- TiSi3O8 (C2/m, no. 12): vdW-DF2 computed energy gap 1.62 eV